DFT results

* α-cristobalite SiO2(101) with 4.9 single silanols per nm², reaction O-SiMe2(NMe2)* + H2O2 → O-SiMe2(OOH)* + HNMe2 (co-reactant's ligand exchange; following O-H* + SiMe2(NMe2)2 → O-SiMe2(NMe2)* + HNMe2; the grafted Si is bonded to one O of the surface), 1.63 nm² cell: HSE06-D3(BJ)//r2SCAN+rVV10 (remark: not checked against measurements) adsorption energy prior to reaction, negative for binding -0.72 eV, energy of reaction between isolated reactants and isolated products -0.26 eV, E(separated products, best site found) − E(separated reactants) -0.35 eV, energy of the adsorbed products relative to the separated reactants, before desorption -1.28 eV, energy needed to release the adsorbed product into the gas phase 1.01 eV
* Si(100)(2×1) with two F atoms per dimer (one on each Si), etch step F2(g) → F (on a further Si and a further Si) + F (on the site's neighbour Si), with the surface's Si-Si parted (the first reaction of F2 near the Si-Si dimer bond of (*Si)2(*SiF)SiF; biaxially strained by -2%), 1.14 nm² surface cell: rev-vdW-DF2//r2SCAN+rVV10 (remark: not checked against measurements) pre-reaction adsorption energy (negative = favorable) -0.09 eV, E_rxn (product minus isolated reactants) -6.37 eV